Computed values

glassy (Hf₀.₅₅Ti₀.₄₅)O₂ was studied in r²SCAN+rVV10 (remark: a learned potential made the glass), where its density equals 7.104 g/cm³, its Young's modulus equals 129.618 GPa, its mean coordination of the cations equals 6.010, its mean bond length equals 2.032 Å and its formation energy equals -3.538 eV/atom.

glassy Si₂₅.₉Mg₁₀.₉Ca₃.₆O₄₅.₈N₁₃.₇ was studied in r²SCAN+rVV10 (remark: a learned potential made the glass), where its density equals 2.78 g/cm³.

glassy silver-germanium-tellurium-selenium (17 at.% Ag, 47 at.% Ge, 31 at.% Te and 5 at.% Se) was studied in r²SCAN+rVV10 (remark: a learned potential made the glass), where its density equals 6.07 g/cm³.

Within a learned potential, glassy Si₁₉.₅Mg₉.₇Y₉.₇O₅₆.₈N₄.₃ is found to have a density of 3.349 g/cm³, a number density of 77.097 atoms/nm³ and a mean coordination of the cations of 4.868.

glassy Al-B-Na-Si-O (cation ratio Al:B:Na:Si = 53:26:12:9) was studied in r²SCAN+rVV10 (remark: a learned potential made the glass), where its density equals 2.566 g/cm³, its Young's modulus equals 78.014 GPa, its mean coordination of the cations equals 4.153, its mean bond length equals 1.811 Å and its formation energy equals -2.933 eV/atom.

melt-quenched amorphous cobalt-iron-boron (47 at.% Co, 34 at.% Fe and 19 at.% B) was studied in DFT (r2SCAN) (remark: a learned potential made the glass), where its density equals 7.93 g/cm³.

glassy Al-Si-Mg-O (cation ratio Al:Si:Mg = 52:34:14) was studied in r²SCAN+rVV10 (remark: a learned potential made the glass), where its density equals 2.831 g/cm³, its Young's modulus equals 111.033 GPa, its mean coordination of the cations equals 4.396, its mean bond length equals 1.787 Å and its formation energy equals -3.091 eV/atom.

Within r²SCAN+rVV10, glassy Ta-W-Ge-O (cation ratio Ta:W:Ge = 56:25:19) (remark: a learned potential made the glass) is found to have a density of 6.371 g/cm³, a Young's modulus of 67.540 GPa, a mean coordination of the cations of 5.282, a mean bond length of 1.896 Å and a formation energy of -2.584 eV/atom.

glassy tin-germanium-tellurium (8 at.% Sn, 39 at.% Ge and 53 at.% Te) was studied in r²SCAN+rVV10 (remark: a learned potential made the glass), where its density equals 5.613 g/cm³, its Young's modulus equals 29.404 GPa, its mean coordination equals 2.930, its mean bond length equals 2.750 Å and its formation energy equals 0.020 eV/atom.

Within r²SCAN+rVV10, amorphous Zn80Al20 oxide (remark: a learned potential made the glass) is found to have a density of 4.965 g/cm³, a Young's modulus of 94.543 GPa, a mean coordination of the cations of 4.145, a mean bond length of 1.939 Å and a formation energy of -1.934 eV/atom.

glassy gallium-germanium-tellurium-selenium (18 at.% Ga, 35 at.% Ge, 26 at.% Te and 21 at.% Se) was studied in r²SCAN+rVV10 (remark: a learned potential made the glass), where its density equals 5.153 g/cm³, its Young's modulus equals 35.470 GPa, its mean coordination equals 3.207, its mean bond length equals 2.571 Å and its formation energy equals -0.148 eV/atom.

Within r²SCAN+rVV10, glassy germanium-arsenic-selenium-sulfur (46 at.% Ge, 11 at.% As, 31 at.% Se and 12 at.% S) (remark: a learned potential made the glass) is found to have a density of 4.53 g/cm³.

Within r²SCAN+rVV10, glassy ITZO (In:Zn:Sn = 49:26:25) (remark: a learned potential made the glass) is found to have a density of 6.54 g/cm³.

Within r²SCAN+rVV10, glassy IGZO (In:Zn:Ga = 51:37:12) (remark: a learned potential made the glass) is found to have a density of 6.345 g/cm³, a Young's modulus of 104.119 GPa, a mean coordination of the cations of 5.008, a mean bond length of 2.082 Å and a formation energy of -1.727 eV/atom.

Within r²SCAN+rVV10, amorphous Nb61Zr39 oxide (remark: a learned potential made the glass) is found to have a density of 4.83 g/cm³.

Within r²SCAN+rVV10, glassy germanium-arsenic-tellurium-sulfur (40 at.% Ge, 10 at.% As, 43 at.% Te and 7 at.% S) (remark: a learned potential made the glass) is found to have a density of 5.17 g/cm³.